Computed values

HSE06+D3(BJ) predicts that a Cr substitutional on Ga (Cr(Ga)) in beta-GaSe (1 in 16) (remark: doubtful: it includes the strain energy of another functional's geometry) has a substitutional energy of 1.56 eV.

r²SCAN+D3(BJ) gives a neutral Se vacancy (V(Se)) (site 5 of 8) in trigonal TaTi2SnSe8 (P3m1) (36-atom cell) a mean density of states in a window of roughly ±0.4 eV centred on EF of 0.319 states/eV per atom.